Computed values

At the HSE06 on r²SCAN geometries level, Mg on Si's site at the Si core of the Frank partial of vacancy type in hexagonal carborundum in P6_3mc (4H polytype, b = 1/4[0001], u = ⟨11-20⟩, stacking-fault plane (0001), lowest-energy core model found, linear defect density 1 per 12.3 Å) (remark: the same calculation in r2SCAN missed its lab check in Si; the clean core has a lower form, which was corrected for; the core shifts or is rebuilt, so it depends on the defects' spacing) shows a binding energy to the dislocation (positive if they attract, Fermi level at mid-gap, charge 0 at the core and -2 in the bulk) of 2.92 eV, a binding energy to the dislocation (positive if they attract, charge +1) of 4.89 eV, a binding energy to the dislocation (positive if they attract, charge 0) of 4.24 eV, a binding energy to the dislocation (positive if they attract, charge -1) of 3.20 eV and a binding energy to the dislocation (positive if they attract, charge -2) of 2.18 eV.
According to r²SCAN, interstitial Cl at the 90° Shockley partial in Si in Fd-3m (Burgers vector 1/6⟨112⟩, line along ⟨110⟩, glide plane (111), core structure: glide set, with the single-period reconstruction, one defect per 15.4 Å of line) (remark: this method missed its lab check; the clean core has a lower form, which was corrected for) has a binding energy to the dislocation (positive if they attract, Fermi level 0.08 eV above the valence band) of 1.55 eV and a binding energy to the dislocation (positive if they attract, Fermi level 0.59 eV above the valence band) of 1.65 eV.